the 180° domain wall on (10-10) in wurtzite ZnO, the zigzag inversion boundary IDB*; HSE06 on r2SCAN+rVV10 geometries (remark: not checked against measurements; small changes of the gap are unreliable); calculated band gap (of a single domain, on the supercell's k-mesh): 2.52 eV; calculated band gap (with the walls, on the supercell's k-mesh): 2.52 eV; valence band edge relative to a single domain's: 0.03 eV; conduction band edge relative to a single domain's: 0.03 eV